First-principles data

| formula | space group | theory | transverse speed of sound in a polycrystal [km/s] | elastic Debye temperature [K] |
|---|---|---|---|---|
| tetragonal FrCdICl₂ | P4/mmm, No. 123 | PBEsol | 1.595 | 165.8 |